Simulation summary

## trigonal ZrSnSeTe3 (P3m1)
rVV10 results
frequency of the lowest Γ-point optical mode (negative values denote imaginary frequencies): 10.09 1/cm

## monoclinic ordered Hf0.5Ti0.5Se2 (P2/m), (100) plane strained biaxially by -1%
rVV10 results
frequency of the lowest Γ-point optical mode (negative values denote imaginary frequencies): -82.12 1/cm

## V2In (I4/mmm), -3% biaxial strain in the (001) plane
PET-MAD-S 1.6 (machine-learned potential) results
frequency of the lowest Γ-point optical mode (negative values denote imaginary frequencies): 172.4 1/cm

## trigonal Sn3Ge4C (P3m1), at 6 gigapascals
DFT (r2SCAN) results
frequency of the lowest Γ-point optical mode (negative values denote imaginary frequencies): 14.94 1/cm

## tetragonal BaAu2GaGe (I-4m2), (110) plane strained biaxially by -2.25%
DFT-PBEsol results
frequency of the lowest Γ-point optical mode (negative values denote imaginary frequencies): 56.13 1/cm

## monoclinic Ba2LaZrO6 (C2/m), [010] axis strained uniaxially by -1.6%
MACE-MPA-0 (machine-learned potential) results
frequency of the lowest Γ-point optical mode (negative values denote imaginary frequencies): 48.04 1/cm

## orthorhombic ZrSn3O8 (Pmmm)
DFT-PBEsol results
frequency of the lowest Γ-point optical mode (negative values denote imaginary frequencies): 72.17 1/cm
Tr(κL)/3 at 300 K: 27.38 W/m-K
κl,avg (300 K, no isotope scattering): 28.33 W/m-K

## YNiP2 (I-4m2)
hybrid DFT (HSE06) results
frequency of the lowest Γ-point optical mode (negative values denote imaginary frequencies): 176.6 1/cm